Calculated properties

When AuInTe2(11-20) (space group P3m1) (6.8 Å thick layer) is calculated with DFT (LDA), the ionization potential (IP) is 5.11 eV.

We ran DFT-r2SCAN on alpha-Ti2O3(0001) (7.0 Å thick layer) and found that its ionization potential (IP) is 3.36 eV.

When ScZnInO4(11-20) (space group R3m) (3.4 Å thick layer) is calculated with DFT-PBE, the ionization potential (IP) is 5.70 eV.

When GaAlS3(100) (space group C2/m) (7.6 Å thick layer) is calculated with DFT-PBEsol, the ionization potential (IP) is 6.20 eV.

When a two-dimensional structure of hexagonal GaTe (space group P63/mmc) (1 monolayer) is calculated with PBE+D3, the ionization potential (IP) is 5.24 eV. Experimentally, GaTe (C2/m) has an ionisation energy of 4.95 eV.

We ran MS2 on alpha-GeTe(11-20) (6.3 Å thick layer) and found that its ionization potential (IP) is 5.11 eV.

We ran DFT (LDA) on a two-dimensional structure of Ge2S3Se (remark: doubtful) and found that its ionization potential (IP) is 6.04 eV.

We ran DFT-r2SCAN on zinc-blende TiC(110) (8.3 Å thick layer) and found that its ionization potential (IP) is 3.54 eV.

When the (110) surface of 3C-SiC (space group F-43m) (7.7 Å film, hydrogen-capped) is calculated with HSE06@PBE, the ionization potential (IP) is 5.74 eV.

When the (010) surface of In2AlP2As (space group Cm) (10.3 Å film) is calculated with PBE0@PBE, the ionization potential (IP) is 5.99 eV.

We ran HSE06@PBE on the (111) surface of C (space group Fd-3m) (18.6 Å film, hydrogen-capped) and found that its ionization potential (IP) is 3.97 eV.

When a two-dimensional structure of BN (space group Fmm2) (N = 2 layers) is calculated with HSE06@PBE, the ionization potential (IP) is 6.56 eV.

We ran WC on MgCdZn3S5(11-20) (space group R3m) (5.8 Å thick layer) and found that its ionization potential (IP) is 6.09 eV.

We ran PBE+D3(BJ) on a sheet of Hf2TiS6 (space group C2/m) (2 layers) and found that its ionization potential (IP) is 6.13 eV.

We ran PBE+D3 on a (110) film of CdGeAs2 (about 8 Å thick (on the ordered crystal's own axes), with Bi for the outermost As) and found that its ionization potential (IP) is 4.29 eV.

When the (0001) surface of α-quartz GeO2 (space group P3121) (11.5 Å film) is calculated with DFT-r2SCAN, the ionization potential (IP) is 8.78 eV.

We ran DFT-r2SCAN on the (11-20) surface of Ga2PAs (space group R3m) (5.8 Å film) and found that its ionization potential (IP) is 5.39 eV.

We ran SCAN on In2Ga2AlAs5(010) (space group Cm) (4.1 Å thick layer) and found that its ionization potential (IP) is 5.40 eV.

We ran DFT (LDA) on a two-dimensional structure of AuBr (space group P42/ncm) (N = 5 layers) and found that its ionization potential (IP) is 5.52 eV.

We ran DFT (LDA) on the (010) surface of Ge2STe (space group Cm) (4.0 Å film) and found that its ionization potential (IP) is 5.19 eV.

When 4H-ZnS(11-20) (space group P63mc) (5.7 Å thick layer) is calculated with PBE0, the ionization potential (IP) is 7.21 eV. Measurements on ZnS (phase not stated) find an ionisation energy of 7.5 eV.

When cubic Ag2O(111) (space group Pn-3m) (8.2 Å thick layer) is calculated with PBE+D3(BJ), the ionization potential (IP) is 5.10 eV.

When GeSiO4(001) (space group P21/c) (4.7 Å thick layer) is calculated with HSEsol, the ionization potential (IP) is 9.49 eV.

We ran DFT (LDA) on pyrite-type PtP2(001) (5.7 Å thick layer) and found that its ionization potential (IP) is 5.65 eV.